Compound & Case & Theory & Remark & Result \\
\hline
the reaction cyclo[CH(O)CHCH2CH2CHCH]* → cyclo[CH(O)CHCH2CHCHCH]* + H* on Ir(211) & - & harmonic transition-state theory on RPBE//rev-vdW-DF2 & - & log10(k_1/s⁻¹), forward step, T = 200 °C 8.8; log10(k_1/s⁻¹), forward step, T = 300 °C 9.5; log10(k_1/s⁻¹), forward step, T = 400 °C 10.0; log₁₀(k_−1/s⁻¹), reverse step, per site with θ = 1 for each reacting adsorbate, T = 300 °C 4.9 \\
the reaction TiCpNCl* → TiNCl* + (Cp)* on N/Ti-terminated TiN(100) & - & harmonic transition-state theory on RPBE//rev-vdW-DF2 & DFT didn't follow the whole path & log10(k_1/s⁻¹), forward step, T = 200 °C -3.3; log10(k_1/s⁻¹), forward step, T = 300 °C -0.3; log10(k_1/s⁻¹), forward step, T = 400 °C 1.7; log₁₀(k_−1/s⁻¹), reverse step, per site with θ = 1 for each reacting adsorbate, T = 300 °C 10.5 \\
carbon-depositing step CCCHCHCC* → CCHCHCC* + C* on the (111) face of molybdenum & - & harmonic transition-state theory on r²SCAN+rVV10//rev-vdW-DF2 & the same calculation in rev-vdW-DF2 missed its lab check on barriers & log10(k_1/s⁻¹), forward step, T = 200 °C 0.6; log10(k_1/s⁻¹), forward step, T = 300 °C 2.8; log10(k_1/s⁻¹), forward step, T = 400 °C 4.4; log₁₀(k_−1/s⁻¹), reverse step, per site with θ = 1 for each reacting adsorbate, T = 300 °C 8.4 \\
dissociation of adsorbed AlH₂(N(CH₃)₃) into adsorbed AlH₂ and adsorbed N(CH₃)₃ on Rh(111) & - & harmonic transition-state theory on RPBE//rev-vdW-DF2 & - & log10(k_1/s⁻¹), forward step, T = 200 °C 2.9; log10(k_1/s⁻¹), forward step, T = 300 °C 4.8; log10(k_1/s⁻¹), forward step, T = 400 °C 6.1 \\
CF₂C(O)O(a) → CFC(O)O(a) + F(a) on the Ru(0001) facet & - & harmonic transition-state theory on r²SCAN+rVV10//rev-vdW-DF2 & the same calculation in rev-vdW-DF2 missed its lab check on barriers & log10(k_1/s⁻¹), forward step, T = 200 °C 8.2; log10(k_1/s⁻¹), forward step, T = 300 °C 9.0; log10(k_1/s⁻¹), forward step, T = 400 °C 9.6; log₁₀(k_−1/s⁻¹), reverse step, per site with θ = 1 for each reacting adsorbate, T = 300 °C 6.2 \\
MoO₂Cl* → MoOCl* + O* on the Mo/N-terminated β-Mo₂N(001) surface & - & harmonic transition-state theory on RPBE//rev-vdW-DF2 & - & log10(k_1/s⁻¹), forward step, T = 200 °C 2.4; log10(k_1/s⁻¹), forward step, T = 300 °C 4.3; log10(k_1/s⁻¹), forward step, T = 400 °C 5.6; log₁₀(k_−1/s⁻¹), reverse step, per site with θ = 1 for each reacting adsorbate, T = 300 °C 7.5 \\
decomposition of the HF adsorbate to F and H adatoms on mixed Ni/Si-terminated NiSi(111) & - & harmonic transition-state theory on RPBE//rev-vdW-DF2 & - & log10(k_1/s⁻¹), forward step, T = 200 °C 8.5; log10(k_1/s⁻¹), forward step, T = 300 °C 8.9; log10(k_1/s⁻¹), forward step, T = 400 °C 9.2; log₁₀(k_−1/s⁻¹), reverse step, per site with θ = 1 for each reacting adsorbate, T = 300 °C -7.4; log₁₀ of the surface reaction probability per collision from the gas phase at 300 °C -4.6 \\
elementary step CH₃NH₂* + * → CH₃* + NH₂* on Si-terminated CoSi₂(111) & - & harmonic transition-state theory on r²SCAN+rVV10//rev-vdW-DF2 & the same calculation in rev-vdW-DF2 missed its lab check on barriers & log10(k_1/s⁻¹), forward step, T = 200 °C -3.7; log10(k_1/s⁻¹), forward step, T = 300 °C -0.5; log10(k_1/s⁻¹), forward step, T = 400 °C 1.7; log₁₀(k_−1/s⁻¹), reverse step, per site with θ = 1 for each reacting adsorbate, T = 300 °C -8.1; log₁₀ of the surface reaction probability per collision from the gas phase at 300 °C -5.7 \\
dissociation of adsorbed SiHI into adsorbed SiH and I on the Co/Si-terminated CoSi(100) surface & - & harmonic transition-state theory on r²SCAN+rVV10//rev-vdW-DF2 & the same calculation in rev-vdW-DF2 missed its lab check on barriers; a bond is so stretched that an adsorbate may be little more than its pieces; the slab's lower magnetic state isn't used & log10(k_1/s⁻¹), forward step, T = 200 °C 9.5; log10(k_1/s⁻¹), forward step, T = 300 °C 9.9; log10(k_1/s⁻¹), forward step, T = 400 °C 10.2 \\
reaction Al(dmap)(CH3)* → Al(dmap)* + CH3* on Al/Ni-terminated NiAl(110) & dmap: 1-dimethylamino-2-propoxide & harmonic transition-state theory on rev-vdW-DF2 & this method missed its lab check on barriers & log10(k_1/s⁻¹), forward step, T = 200 °C 1.2; log10(k_1/s⁻¹), forward step, T = 300 °C 3.3; log10(k_1/s⁻¹), forward step, T = 400 °C 4.8; log₁₀(k_−1/s⁻¹), reverse step, per site with θ = 1 for each reacting adsorbate, T = 300 °C 9.7 \\
reaction of adsorbed TaH₂ with adsorbed H to form adsorbed TaH and H₂ on the N-terminated (101̄1) surface of ε-TaN & - & harmonic transition-state theory on optB88-vdW//rev-vdW-DF2 & the same calculation in rev-vdW-DF2 missed its lab check on barriers; freeing the products takes more than this barrier; an earlier saddle may be higher; a reactant or product has no intact minimum & log10 of the forward rate constant in site⁻¹ s⁻¹ at 200 °C and unit coverages -2.2; log10 of the forward rate constant in site⁻¹ s⁻¹ at 300 °C and unit coverages 0.6; log10 of the forward rate constant in site⁻¹ s⁻¹ at 400 °C and unit coverages 2.5 \\
the reaction H2* → 2 H* on Si-terminated TiSi(210) (axes b < c < a) & - & harmonic transition-state theory on optB88-vdW//rev-vdW-DF2 & the same calculation in rev-vdW-DF2 missed its lab check on barriers & log10(k_1/s⁻¹), forward step, T = 200 °C 7.1; log10(k_1/s⁻¹), forward step, T = 300 °C 8.1; log10(k_1/s⁻¹), forward step, T = 400 °C 8.8; log₁₀(k_−1/s⁻¹), reverse step, per site with θ = 1 for each reacting adsorbate, T = 300 °C 7.6; log₁₀ of the surface reaction probability per collision from the gas phase at 300 °C -4.0 \\